First-principles data

Crystal  Space group  System  Theory  Remark  Result
orthorhombic ordered Si0.5Sn0.5  Pmma, #51  Sb on the Si site (Sb_Si), 6.25% Sb-doped  r2SCAN  -  calculated energy gap between occupied and unoccupied states 0.000 eV
ZnSnN2  R3m  Ag substituting for Zn, 1 in 7  LDA  doubtful: the moment doesn't fit the electron count, so bands are partly filled on this k-mesh  calculated energy gap between occupied and unoccupied states 0.000 eV
orthorhombic Ga3AlAs2Sb2  Pmm2, #25  neutral Ga vacancy (V_Ga) (site 2 of 3), periodic cell with 32 atoms  PBE  -  calculated energy gap between occupied and unoccupied states 0.000 eV
trigonal CdZn5STe5  P3m1, #156  In on the Cd site (In_Cd), substituted fraction x = 1/4  HSE06  -  calculated energy gap between occupied and unoccupied states 0.000 eV
monoclinic gallium aluminum antimonide (GaAl2Sb3)  Cm, #8  Si on the Sb site (Si_Sb) (next to 2 Al and 2 Ga), substituted fraction x = 1/15  PBEsol  -  calculated energy gap between occupied and unoccupied states 0.000 eV
In4Sb3P  P-43m  Sn substituting for In, 1 in 16  PBE  -  calculated energy gap between occupied and unoccupied states 0.000 eV
WMo3Se2Te6  Pmm2  neutral Te interstitial, 24-atom cell  rev-vdW-DF2  -  calculated energy gap between occupied and unoccupied states 0.152 eV; calculated largest energy gap near the Fermi level 0.213 eV
trigonal In4Te2SeS  P3m1, #156  -  HSE06@PBE  doubtful: the step to a band edge, which was taken from another method's bands, may not hold here  calculated energy gap between occupied and unoccupied states 0.000 eV
Mo2S2SeTe  P3m1  Bi substituting for Te, 1 in 4  PBE+D3(BJ)  -  calculated energy gap between occupied and unoccupied states 0.000 eV
monoclinic Cd3Hg3Se2STe3  Cm, #8  neutral Te on the Hg site (Te_Hg) (site 2 of 2), periodic cell with 36 atoms  r2SCAN  -  calculated energy gap between occupied and unoccupied states 0.137 eV
SnSi2  P-3m1  As substituting for Si (next to 1 Si and 3 Sn), 1 in 16  PBE  -  calculated energy gap between occupied and unoccupied states 0.000 eV
monoclinic ordered Ge0.2Si0.8  Cm, #8  neutral Si vacancy (V_Si) (site 7 of 8), periodic cell with 30 atoms  MS2  doubtful: the moment doesn't fit the electron count, so bands are partly filled on this k-mesh  calculated energy gap between occupied and unoccupied states 0.000 eV
ZrC  R3m  neutral Zr interstitial, 28-atom cell  LDA  -  calculated energy gap between occupied and unoccupied states 0.000 eV
monoclinic GaAl5N3P3  Cm, #8  -  LDA  -  calculated energy gap between occupied and unoccupied states 0.147 eV
monoclinic tin silicide (SnSi5)  C2/m, #12  Ge on the Sn site (Ge_Sn), substituted fraction x = 1/6  LDA  -  calculated energy gap between occupied and unoccupied states 0.129 eV
NiPS3  C2/m  neutral S vacancy (site 2 of 2), 30-atom cell  r2SCAN+rVV10  -  calculated energy gap between occupied and unoccupied states 0.694 eV
In3GaTe2Se2  P3m1  Sb substituting for Te (site 1 of 2), 1 in 8  rev-vdW-DF2  -  calculated energy gap between occupied and unoccupied states 0.000 eV
triclinic PbTiO3 (lead titanium oxide)  P-1, #2  Sb on the Pb site (Sb_Pb), substituted fraction x = 1/8  PBE0  -  calculated energy gap between occupied and unoccupied states 0.000 eV
YVO4  I41/amd  neutral V vacancy, 36-atom cell  PBEsol  -  calculated energy gap between occupied and unoccupied states 0.745 eV
Al2AsSb  P3m1  neutral As interstitial, 48-atom cell  LDA  -  calculated energy gap between occupied and unoccupied states 0.000 eV
W9Ga2Si16  P1  close pair  LDA  -  calculated energy gap between occupied and unoccupied states 0.000 eV
In2SbBi  R3m  under +0.8% of biaxial strain in the (0001) plane ({111} on the underlying cubic axes)  PBE  -  calculated energy gap between occupied and unoccupied states 0.000 eV
trigonal GeBi2Sb2Te7  P3m1, #156  Sn on the Bi site (Sn_Bi) (site 1 of 2), substituted fraction x = 1/6  LDA  -  calculated energy gap between occupied and unoccupied states 0.000 eV
trigonal Hf3S4Se2  P-3m1, #164  neutral Se on the S site (Se_S) (site 1 of 2), periodic cell with 36 atoms  PBE  -  calculated energy gap between occupied and unoccupied states 0.145 eV
SrPb2Ti3O9  P4mm  V substituting for Ti (site 1 of 3), 16.7% V  HSE06  -  calculated energy gap between occupied and unoccupied states 1.522 eV; net spin magnetization integrated over the cell 1 Bohr magnetons; largest atomic spin magnetic moment 0.974 Bohr magnetons
rhombohedral ordered In0.5Ga0.5As  R3m, #160  neutral As on the In site (As_In) (site 2 of 2), periodic cell with 32 atoms  PW91  -  calculated energy gap between occupied and unoccupied states 0.000 eV
orthorhombic InAlPSb  Pmm2, #25  neutral In on the Al site (In_Al), periodic cell with 32 atoms  LDA  -  calculated energy gap between occupied and unoccupied states 0.174 eV
TaSe2  -  Bi substituting for Se in a sheet, 1 in 24  r2SCAN  -  calculated energy gap between occupied and unoccupied states 0.000 eV
orthorhombic ordered AlP0.75As0.25  Amm2, #38  neutral Al on the As site (Al_As), periodic cell with 32 atoms  PBE  doubtful: the moment doesn't fit the electron count, so bands are partly filled on this k-mesh  calculated energy gap between occupied and unoccupied states 0.000 eV
wurtzite InP  P63mc  neutral P interstitial, 36-atom cell  LDA  doubtful: the moment doesn't fit the electron count, so bands are partly filled on this k-mesh  calculated energy gap between occupied and unoccupied states 0.000 eV
trigonal gallium indium phosphide (Ga2InP3)  P3m1, #156  Ti on the Ga site (Ti_Ga) (site 1 of 2), substituted fraction x = 1/8  PBEsol  -  calculated energy gap between occupied and unoccupied states 0.000 eV
orthorhombic TlAlPAs  Pmm2, #25  -  PBE  -  calculated energy gap between occupied and unoccupied states 0.181 eV